Calculated properties

Within GGA-PBEsol, V8W [I4/mmm] is found to have a D(E) averaged from about 0.2 eV below to about 0.2 eV above E$_F$ of 1.518 states/eV per atom. Within r²SCAN, a Cs$_\text{Rb}^{×}$ center in CsRbC$_2$ [#62] (supercell of 32 atoms) is found to have an avg. 1NN radial relaxation around the defect (+ outward, − inward) of 0.088 Å and a maximum host-atom displacement of 0.127 Å. Ni substituting for Ir in Y5Ir3 [P63/mcm] (1 in 12) was studied in r²SCAN, where its substitution energy equals 1.5 eV. Within SOGGA, a neutral Zn-on-Rh antisite in TaRhCoZn [I-4m2] (32-atom cell, from the pure elements) (remark: doubtful: it includes the strain energy of another functional's geometry) is found to have an energy of formation of 1.7 eV.